Task: estimate the PBE0-D3(BJ)/SMD//B3LYP-D4 result for the cleavage of the Si–H bond in the SiGe cluster model Si(GeH3)2(SiH3)–H by HF in aqueous solution (associative attack at 1 molar etchant, with 3 more water molecules included explicitly) (remark: this method missed its lab check; the change with temperature is unreliable).
Answer: log10 of the Eyring rate per bond in s⁻¹ (80 °C, 1 mol/L of etchant) -0.9

Task: estimate the CCSD(T)//PBE0-D3(BJ) result for the gas-phase reaction Se(NiPr2)2 → Se(NHiPr)(NiPr2) + propene (remark: not checked against measurements).
Answer: reaction enthalpy at 298 K 56.8 kJ/mol

Q: What does B2GP-PLYP-D3(BJ)//ωB97X-D3(BJ) give for the electron-induced fragmentation of gas-phase SbO into O⁺, a neutral antimony atom and 2 outgoing electrons (remark: not checked against measurements)?
A: The thermochemical threshold energy at 0 K is 17.90 eV.

Q: What does ωB97X-D3(BJ) give for the gas-phase ligand exchange Rh(MeCp)(chd) + AlH3 → RhH(chd) + AlH2(MeCp) (chd: 1,3-cyclohexadiene)?
A: The Rh-C distance (reacting bond in the first reactant) is 2.20 Å, the Rh-C Mayer bond order (reacting bond in the first reactant) is 1.85, the Hirshfeld charge on the Rh in the first reactant is 0.33 e, the Al-H distance (reacting bond in the second reactant) is 1.59 Å, the Al-H Mayer bond order (reacting bond in the second reactant) is 0.95 and the Hirshfeld charge on the Al in the second reactant is 0.49 e.

Task: estimate the r²SCAN on r²SCAN+rVV10 geometries result for intact adsorbed Ru(EtCp)2 on amorphous InGaZnO4 with 6.9 OH per nm² (coverage 0.86 per nm²) (remark: one small patch, and a learned potential made the glass; the surface is metastable, as it has a lower form).
Answer: shift of the vacuum level by the adsorbate (relative to the adsorbate-free surface) -0.39 eV

Task: estimate the r²SCAN+rVV10 result for wurtzite GaN co-doped with Ca (16.7% of cation sites) and Ge (16.7% of cation sites) (zero stress, single Ga32Ca8Ge8N48 SQS, homogeneous polarization switching via the nonpolar h-BN-like phase).
Answer: mean travel of the anions relative to the cations 1.269 Å and effective charge of an anion over its travel -3.00 e

Q: What does ωB97X-D3(BJ) give for gaseous CF3Br⁺ (doublet, cation of: bromotrifluoromethane) (remark: a structure keeps a stray imaginary mode)?
A: The C-F distance (center to ligand) is 1.276 Å, the C-Br distance is 2.251 Å, the smallest Br-C-F angle is 101 degrees, the largest Br-C-F angle is 104 degrees, the smallest F-C-F angle is 115 degrees and the largest F-C-F angle is 116 degrees.

Task: estimate the PBEsol result for Te-substituted Pca2₁ HfO2, 6.25% of cation sites (unstressed, one Hf30Te2O64 special quasi-random structure, single-domain, long axis labelled 1, positive 3 along the polarization relative to the fluorite parent phase) (remark: not checked against measurements).
Answer: piezoelectric constant e33 -1.06 C/m², piezoelectric constant e31 -1.61 C/m², piezoelectric constant e32 -1.28 C/m², piezoelectric constant e15 -0.27 C/m² and piezoelectric constant e24 0.61 C/m²